Computed values

Crystal & Symmetry & System & Theory & Remark & Result \\
\hline
Mg8In & I4/mmm & neutral N interstitial, 27-atom cell & LDA & - & electronic DOS in a window of about ±0.4 eV centered on the Fermi energy 0.416 states/eV per atom \\
LaN$_2$ & I4/mmm & - & HSE06 & - & electronic DOS in a window of about ±0.4 eV centered on the Fermi energy 0.473 states/eV per atom \\
α-ditantalum carbide & - & Ta-site Rh, 1 in 18 & optPBE-vdW & - & electronic DOS in a window of about ±0.4 eV centered on the Fermi energy 0.351 states/eV per atom \\
In$_3$Ti$_2$ & P4/m & Ti-site Zr, 1 in 12 & PBEsol & - & electronic DOS in a window of about ±0.4 eV centered on the Fermi energy 0.657 states/eV per atom \\
Mo3Ge2Si4 & I4/mmm & Bi substituting for Ge, 25% Bi & AM05 & - & electronic DOS in a window of about ±0.4 eV centered on the Fermi energy 0.227 states/eV per atom \\
Sn$_2$TaSSe$_5$ & P3m1 & Sn-site Pb (next to 6 Se), 1 in 8 & r2SCAN+rVV10 & - & electronic DOS in a window of about ±0.4 eV centered on the Fermi energy 0.246 states/eV per atom \\
Pd7AgSe2 & I4/mmm & neutral Pd vacancy (11-fold site), 30-atom cell & SG4 & - & electronic DOS in a window of about ±0.4 eV centered on the Fermi energy 0.675 states/eV per atom \\
AlGa$_2$Ca$_5$ & Fmmm & neutral He at an interstitial site, 32-atom cell & r2SCAN & - & electronic DOS in a window of about ±0.4 eV centered on the Fermi energy 0.697 states/eV per atom \\
CaPt2AlSi & P4/nmm & neutral Pt vacancy (4-fold site), 30-atom cell & HSE06 & - & electronic DOS in a window of about ±0.4 eV centered on the Fermi energy 0.412 states/eV per atom \\
titanium trialuminide & I4/mmm & Ti-site Bi (site 2 of 2), 12.5% Bi & r2SCAN & - & electronic DOS in a window of about ±0.4 eV centered on the Fermi energy 0.366 states/eV per atom \\
Zr3Nb2CN4 & Cm & - & HSE06 & - & electronic DOS in a window of about ±0.4 eV centered on the Fermi energy 0.293 states/eV per atom \\
Al$_2$FeMn & I-4m2 & neutral Fe-on-Mn antisite defect, 36-atom cell & r2SCAN & - & electronic DOS in a window of about ±0.4 eV centered on the Fermi energy 0.474 states/eV per atom; spin polarisation near the Fermi level -54.93 %; total spin moment per cell 47.27 μ_B; highest spin moment of any atom 3.211 μ_B \\
W$_2$TaN$_3$ & P3m1 & neutral missing W atom (site 1 of 4), 48-atom cell & r2SCAN & - & electronic DOS in a window of about ±0.4 eV centered on the Fermi energy 0.453 states/eV per atom \\
ordered Sn$_{0.125}$Ge$_{0.75}$Si$_{0.125}$ & R3m & Ge-site C (site 1 of 6), 1 in 24 & r2SCAN & - & electronic DOS in a window of about ±0.4 eV centered on the Fermi energy 0.066 states/eV per atom \\
Ag$_5$Pt$_5$Sr$_2$ & Pmmm & Ag-site Li (12-fold site), 1 in 10 & r2SCAN & - & electronic DOS in a window of about ±0.4 eV centered on the Fermi energy 0.333 states/eV per atom \\
Nb$_4$TaHfN$_6$ & P-6m2 & Nb-site Bi (site 1 of 2), 25% Bi & r2SCAN & - & electronic DOS in a window of about ±0.4 eV centered on the Fermi energy 0.255 states/eV per atom \\
MoNbS$_2$Se$_2$ & Pmm2 & neutral H at an interstitial site, 24-atom cell & rVV10 & doubtful: the cell isn't fully relaxed & electronic DOS in a window of about ±0.4 eV centered on the Fermi energy 0.439 states/eV per atom \\
AgS$_2$ & Fmmm & Ag-site Cu, 1 in 10 & LDA & - & electronic DOS in a window of about ±0.4 eV centered on the Fermi energy 0.163 states/eV per atom \\
Sc$_4$CN & P2/m & - & HISS & - & electronic DOS in a window of about ±0.4 eV centered on the Fermi energy 0.495 states/eV per atom \\
MoHfBa$_2$O$_6$ & Fm-3m & Ba-site K, 1 in 8 & r2SCAN & - & electronic DOS in a window of about ±0.4 eV centered on the Fermi energy 0.281 states/eV per atom; spin polarisation near the Fermi level 97.69 %; total spin moment per cell 7 μ_B; highest spin moment of any atom 1.077 μ_B \\
CoCaO & P4$_2$/mmc & - & HSE06 & doubtful: the run may have ended in a false, metastable or unconverged electronic or spin state & electronic DOS in a window of about ±0.4 eV centered on the Fermi energy 0.169 states/eV per atom; spin polarisation near the Fermi level -71.08 %; highest spin moment of any atom 1.419 μ_B \\
PtTi$_2$ScN & I4/mcm & neutral missing Pt atom, 30-atom cell & MS-B86bl & - & electronic DOS in a window of about ±0.4 eV centered on the Fermi energy 0.579 states/eV per atom \\
GaRh$_5$Sc$_2$B$_2$ & P4/mbm & B-site C, 1 in 8 & r2SCAN & - & electronic DOS in a window of about ±0.4 eV centered on the Fermi energy 0.264 states/eV per atom \\
WV$_3$ & Fm-3m & neutral missing W atom, 32-atom cell & BEEF-vdW & - & electronic DOS in a window of about ±0.4 eV centered on the Fermi energy 1.366 states/eV per atom \\
AlPd$_{14}$V & P4/mmm & neutral missing Pd atom (site 2 of 5), 32-atom cell & PBEsol & - & electronic DOS in a window of about ±0.4 eV centered on the Fermi energy 1.177 states/eV per atom; spin polarisation near the Fermi level 6.45 %; total spin moment per cell 0.998 μ_B; highest spin moment of any atom 0.609 μ_B \\
Sr2IrAuC & P4/mmm & K substituting for Sr, 1 in 12 & HSE06 & - & electronic DOS in a window of about ±0.4 eV centered on the Fermi energy 0.259 states/eV per atom \\
Nb5Te4 & I4/m & La substituting for Nb (12-fold site), 1 in 15 & r2SCAN+SOC & - & electronic DOS in a window of about ±0.4 eV centered on the Fermi energy 0.634 states/eV per atom \\
CaBSi & P-6m2 & B-site C, 25% C & rev-vdW-DF2 & - & electronic DOS in a window of about ±0.4 eV centered on the Fermi energy 0.332 states/eV per atom \\
pyrochlore iridate Y$_2$Ir$_2$O$_7$ & - & Ir-site In, 1 in 8 & rev-vdW-DF2 & - & electronic DOS in a window of about ±0.4 eV centered on the Fermi energy 0.437 states/eV per atom \\
antiperovskite ZnFe$_3$C & - & - & OFR2 & - & electronic DOS in a window of about ±0.4 eV centered on the Fermi energy 0.885 states/eV per atom; spin polarisation near the Fermi level -42.65 %; highest spin moment of any atom 1.523 μ_B \\
Co$_2$YGe$_2$ & Cmme & Co-site Pd (5-fold site), 1 in 12 & PBEsol & - & electronic DOS in a window of about ±0.4 eV centered on the Fermi energy 0.716 states/eV per atom \\
MoTe8TiW2 & Pmm2 & neutral Ti-on-Te antisite (TiTe) (next to 1 Mo and 2 W), 24-atom simulation cell & rev-vdW-DF2 & - & electronic DOS in a window of about ±0.4 eV centered on the Fermi energy 0.572 states/eV per atom \\